First-principles data

We ran r2SCAN+U+rVV10 on C2H14Mn2N2O10P2 (space group P1, triclinic) and found that its calculated electronic band gap is 4.03 eV. When K2AgUCl8 (space group P2/m, monoclinic) is calculated with HSE06, the calculated electronic band gap is 1.99 eV.